{"formula": "trigonal Cl3 I1 Mg2", "sg": "P-3m1", "xc": "r2SCAN+rVV10", "electric field gradient V_zz at I [×10²¹ V/m²]": 7.08, "η_Q(I)": 0.00, "I quadrupolar coupling constant C_Q (absolute value) [MHz]": 118, "frequency of the uppermost I NQR line [MHz]": 35.3, "electric field gradient V_zz at Cl [×10²¹ V/m²]": -3.24, "η_Q(Cl)": 0.69}
{"formula": "AcPuO4(OH)2", "sg": "P-1", "xc": "r2SCAN+U", "electric field gradient V_zz at Ac [×10²¹ V/m²]": 31.0, "η_Q(Ac)": 0.63, "electric field gradient V_zz at H [×10²¹ V/m²]": 3.67, "η_Q(H)": 0.04, "H quadrupolar coupling constant C_Q (absolute value) [MHz]": 0.254, "frequency of the uppermost H NQR line [MHz]": 0.193}
{"formula": "tetragonal Au1 In1 S2", "sg": "I-42m", "xc": "r2SCAN+rVV10", "electric field gradient V_zz at In [×10²¹ V/m²]": -0.37, "η_Q(In)": 0.00, "In quadrupolar coupling constant C_Q (absolute value) [MHz]": 6.92, "frequency of the uppermost In NQR line [MHz]": 1.15, "electric field gradient V_zz at S [×10²¹ V/m²]": -3.54, "η_Q(S)": 0.92}
{"formula": "Sc6NbAl5", "sg": "Immm", "xc": "DFT-r2SCAN", "electric field gradient V_zz at Nb [×10²¹ V/m²]": -3.92, "η_Q(Nb)": 0.88, "Nb quadrupolar coupling constant C_Q (absolute value) [MHz]": 30.3, "frequency of the uppermost Nb NQR line [MHz]": 4.72}
{"formula": "C7H5NSSe", "sg": "P21/c", "xc": "r2SCAN+rVV10", "electric field gradient V_zz at S [×10²¹ V/m²]": 18.2, "η_Q(S)": 0.74, "S quadrupolar coupling constant C_Q (absolute value) [MHz]": 30.6, "frequency of the uppermost S NQR line [MHz]": 16.6}
{"formula": "monoclinic Cu1 F5 Rh1", "sg": "C2/c", "xc": "r2SCAN+U+rVV10", "electric field gradient V_zz at Cu [×10²¹ V/m²]": -23.1, "η_Q(Cu)": 0.30, "Cu quadrupolar coupling constant C_Q (absolute value) [MHz]": 123, "frequency of the uppermost Cu NQR line [MHz]": 62.3, "electric field gradient V_zz at Rh [×10²¹ V/m²]": 3.79, "η_Q(Rh)": 0.25}
{"formula": "kappa-phase Hf₉Mo₄Si", "xc": "DFT-r2SCAN", "electric field gradient V_zz at Si [×10²¹ V/m²]": -2.07, "η_Q(Si)": 0.00}
{"formula": "Y3Zn2In2", "sg": "C2/m", "xc": "DFT-r2SCAN", "electric field gradient V_zz at Zn [×10²¹ V/m²]": 6.28, "η_Q(Zn)": 0.33, "Zn quadrupolar coupling constant C_Q (absolute value) [MHz]": 18.5, "frequency of the uppermost Zn NQR line [MHz]": 5.44, "electric field gradient V_zz at In [×10²¹ V/m²]": 11.3, "η_Q(In)": 0.13}
{"formula": "AgBiVO5", "sg": "C2/c", "xc": "DFT-r2SCAN", "electric field gradient V_zz at V [×10²¹ V/m²]": 0.76, "η_Q(V)": 0.33, "V quadrupolar coupling constant C_Q (absolute value) [MHz]": 0.956, "frequency of the uppermost V NQR line [MHz]": 0.203}
{"formula": "rhombohedral H6 Pt1 Ra1", "sg": "R-3m", "xc": "DFT-r2SCAN", "electric field gradient V_zz at Ra [×10²¹ V/m²]": 8.33, "η_Q(Ra)": 0.00, "electric field gradient V_zz at H [×10²¹ V/m²]": 1.30, "η_Q(H)": 0.13, "H quadrupolar coupling constant C_Q (absolute value) [MHz]": 0.090, "frequency of the uppermost H NQR line [MHz]": 0.071}
{"formula": "α-Ca₃N₂", "xc": "DFT-r2SCAN", "electric field gradient V_zz at Ca [×10²¹ V/m²]": -3.72, "η_Q(Ca)": 0.80, "Ca quadrupolar coupling constant C_Q (absolute value) [MHz]": 3.67, "frequency of the uppermost Ca NQR line [MHz]": 0.732}
{"formula": "LaV4Fe8", "sg": "I4/mmm", "xc": "DFT-r2SCAN", "electric field gradient V_zz at La [×10²¹ V/m²]": 3.42, "η_Q(La)": 0.00, "La quadrupolar coupling constant C_Q (absolute value) [MHz]": 17.0, "frequency of the uppermost La NQR line [MHz]": 3.65, "electric field gradient V_zz at V [×10²¹ V/m²]": 3.37, "η_Q(V)": 0.34}